Calculated properties

NdSb2 [Cmce, orthorhombic] | DFT-r2SCAN | total e–ph coupling constant: 0.34 | relative contribution of the three lowest phonon branches to λ: 11 % | superconducting transition temperature neglecting 4f magnetic moments: 0.00 K | superconducting transition temperature from an anisotropic calculation without 4f moments: 0.55 K | electronic specific heat coefficient γ including electron-phonon enhancement: 2.6 mJ/(K² mol of formula units) | D(EF) including both spins: 0.28 per eV per atom